DFT results

* tetragonal N4 Ru1 Zr3 [I4/mmm]: DFT (PBEsol) average volume per atom 11.3 Å³ per atom